Ba5V3O12Cl (P6_3/m) / r2SCAN with spin–orbit coupling / SOC-induced valence-band spin splitting 0.00 meV / spin-splitting parameter α of the valence band 0.00 eV Å / SOC-induced conduction-band spin splitting 0.00 meV / CB spin-splitting coefficient α 0.00 eV Å
Ga2SbTe4 (P4/nnc) / r2SCAN with spin–orbit coupling / SOC-induced valence-band spin splitting 0.00 meV / spin-splitting parameter α of the valence band 0.00 eV Å / SOC-induced conduction-band spin splitting 0.00 meV / CB spin-splitting coefficient α 0.00 eV Å
Tl4I3F (Immm) / r2SCAN with spin–orbit coupling / SOC-induced valence-band spin splitting 0.00 meV / spin-splitting parameter α of the valence band 0.00 eV Å / SOC-induced conduction-band spin splitting 0.00 meV / CB spin-splitting coefficient α 0.00 eV Å
SrMg3GeN4 (Cm) / r2SCAN with spin–orbit coupling / SOC-induced valence-band spin splitting 0.00 meV / SOC-induced conduction-band spin splitting 0.00 meV
ZnIn2Te2Se2 (P1) / r2SCAN with spin–orbit coupling / SOC-induced valence-band spin splitting 9 meV / spin-splitting parameter α of the valence band 0.34 eV Å / SOC-induced conduction-band spin splitting 8 meV / CB spin-splitting coefficient α 0.46 eV Å
Ca2GeS4 (P2_1) / r2SCAN with spin–orbit coupling / SOC-induced valence-band spin splitting 4 meV / spin-splitting parameter α of the valence band 0.08 eV Å / SOC-induced conduction-band spin splitting 0.00 meV
ScRhZn4 (F-43m) / r2SCAN with spin–orbit coupling / SOC-induced valence-band spin splitting 12 meV / SOC-induced conduction-band spin splitting 4 meV / CB spin-splitting coefficient α 0.10 eV Å
ZnO (R3m) / r2SCAN with spin–orbit coupling / SOC-induced valence-band spin splitting 0.00 meV / SOC-induced conduction-band spin splitting 0.00 meV